Simulation summary

With rev-vdW-DF2//r²SCAN+rVV10, we obtain for the etch reaction CoCl2(s) + 2 NH3(g) → CoCl2(NH3)2(g) of CoCl2(s) in R-3m (remark: only r2SCAN+rVV10 has a lab check's verdict; another spin state is close in energy) an overall reaction energy per atom removed of -0.15 eV.
With HSE06-D3(BJ)//r²SCAN+rVV10, we obtain for the reaction Mg* + 2 F* + 2 HBr(g) → Mg vacancy + MgBr2(g) + 2 HF(g) at a top Mg atom (originally bonded to 5 F) on MgF2(110) slab (1.58 nm² surface cell) (remark: r2SCAN+rVV10 missed its lab check on which materials etch) an overall reaction energy per atom removed of 5.20 eV.
Calculations on the reaction Zr* + 4 F* + 3 Hacac(g) → Zr vacancy + ZrF(acac)3(g) + 3 HF(g) at a top Zr atom (originally bonded to 6 F) on β-ZrF4(100) (1.54 nm² cell) with RPBE//r²SCAN+rVV10 (remark: r2SCAN+rVV10 missed its lab check on which materials etch) yield an overall reaction energy per atom removed of 1.71 eV.
With rev-vdW-DF2//r²SCAN+rVV10, we obtain for the reaction Sc* + 3 F* + 2 Hacac(g) → Sc vacancy + ScF(acac)2(g) + 2 HF(g) at a top Sc atom (originally bonded to 5 F) on ScF3(100), fivefold site (1.62 nm² surface cell) (remark: r2SCAN+rVV10 missed its lab check on which materials etch; the vacancy's form may be peculiar to r2SCAN+rVV10) an overall reaction energy per atom removed of 4.05 eV.
Calculations on the etch reaction InF3(s) + H2(g) → InHF2(g) + HF(g) of bulk InF3 in R-3c with rev-vdW-DF2//r²SCAN+rVV10 (remark: only r2SCAN+rVV10 has a lab check's verdict) yield an overall reaction energy per atom removed of 2.97 eV.
With RPBE//r²SCAN+rVV10, we obtain for the reaction Al* + 3 F* + Ga(NMe2)3(g) → Al vacancy + AlF2(NMe2)(g) + GaF(NMe2)2(g) at a top Al atom (originally bonded to 3 F and 3 O) on fluorinated α-Al2O3(0001), with 10.2 F per nm² (in a rebuilt form of the surface, 1.37 nm² cell) (remark: r2SCAN+rVV10 missed its lab check on which materials etch; the starting site has a lower form; the surface has many rebuilt forms, and lower ones may exist) an overall reaction energy per atom removed of 2.86 eV.
Calculations on the reaction Hf* + 4 F* + 4 Si(CH3)3(OCH3)(g) → Hf vacancy + Hf(OCH3)4(g) + 4 SiF(CH3)3(g) at a top Hf atom (originally bonded to already come out onto the surface, 6.3 Å from its site, and has 6 F) on fluorinated monoclinic HfO2(-111), with 18.3 F per nm² (in a rebuilt form of the surface, 1.31 nm² cell) with HSE06-D3(BJ)//r²SCAN+rVV10 (remark: r2SCAN+rVV10 missed its lab check on which materials etch; the surface has many rebuilt forms, and lower ones may exist; the surface is metastable, as it has a lower form) yield an overall reaction energy per atom removed of 2.31 eV.
With RPBE//r²SCAN+rVV10, we obtain for the etch reaction Co(s) + CH3COOH(g) → Co(CH3COO)(g) + 0.5 H2(g) of bulk cobalt in P63/mmc (remark: only r2SCAN+rVV10 has a lab check's verdict; its electronic state is in doubt) an overall reaction energy per atom removed of 3.33 eV.
With r²SCAN+rVV10, we obtain for the reaction Hf* + 4 Cl* + Hhfac(g) → Hf vacancy + HfCl3(hfac)(g) + HCl(g) at a top Hf atom (originally bonded to 4 O and 3 Cl) on chlorinated monoclinic HfO2(-111), with 9.2 Cl per nm² (1.31 nm² cell) (remark: this method missed its lab check on which materials etch; includes the strain of a crowded layer; may include a rearrangement of the surface) an overall reaction energy per atom removed of 1.29 eV.
Calculations on the reaction Y* + 3 F* + NH3(g) → Y vacancy + YF3(NH3)(g) at a top Y atom (originally bonded to 8 F) on YF3(010) slab (1.66 nm² surface cell) with ωB97M-V//r²SCAN+rVV10 (remark: not checked against measurements) yield an overall reaction energy per atom removed of 5.31 eV.
Calculations on the reaction Mg* + 2 Cl* + 2 CH3CN(g) → Mg vacancy + MgCl2(CH3CN)2(g) at a top Mg atom (originally bonded to 5 Cl) on MgCl2(10-14) slab (1.56 nm² surface cell) with rev-vdW-DF2//r²SCAN+rVV10 (remark: not checked against measurements) yield an overall reaction energy per atom removed of 1.28 eV.
Calculations on the etch reaction HfF4(s) + TMEDA(g) → HfF4(TMEDA)(g) (TMEDA = tetramethylethylenediamine) of HfF4(s) in C2/c with ωB97M-V//r²SCAN+rVV10 (remark: only r2SCAN+rVV10 has a lab check's verdict) yield an overall reaction energy per atom removed of 0.58 eV.